PBEsol gives ordered ZnS0.25Se0.75 in #156 a computed Eg^dir of 1.343 eV.

SCAN+rVV10 predicts that the (100) facet of Mn2Fe3Ni2 intermetallic in #12 (thickness t = 14.8 Å) (remark: not the ground state; doubtful: it includes the strain energy of another functional's geometry) has a surface energy σ of 2.2 J/m².

vdW-DF2 gives the (11-20) facet of MnNi3Ga2 intermetallic in #164 (thickness t = 8.1 Å) a net magnetization of 0.7 μB/atom.

r²SCAN predicts that Ta4VGe3 (tantalum vanadium germanide) in #140 has a lattice parameter a of 10.06 Å, a lattice constant c of 5.005 Å, a calculated density of 13.02 g/cm3, an average nearest-neighbor distance of 2.606 Å and a minimum atomic pair distance r_min of 2.503 Å.